Computed values

* corundum-type Ta2Mg4O9 in P-3c1: HSE06 hybrid DFT calculated lowest direct bandgap 6.03 eV, mass density 6.20 g/cm3, E_hull (compound itself excluded from the hull) -28 meV per atom
* magnesium sulfide (MgS) in P63/mmc: HSE06 hybrid DFT calculated lowest direct bandgap 4.00 eV
* ordered Mg0.75Cd0.25Se in Pmn21: HSE06+D3 calculated lowest direct bandgap 3.27 eV, calculated SOC-corrected band gap 3.13 eV, mass density 4.03 g/cm3, E_hull (compound itself excluded from the hull) 67 meV per atom
* Ta8CuLi3O22 in R3: r2SCANh calculated lowest direct bandgap 2.50 eV, calculated SOC-corrected band gap 2.36 eV, mass density 7.71 g/cm3, E_hull (compound itself excluded from the hull) 49 meV per atom